Computed values

formula  system  method  mean NN distance [Å]  film thickness t from the outermost nuclear positions [Å]  minimum nearest-neighbour distance [Å]
hcp platinum  (112̄0) facet, 6.9 Å thick  DFT (PBE)  2.607  5.194  2.597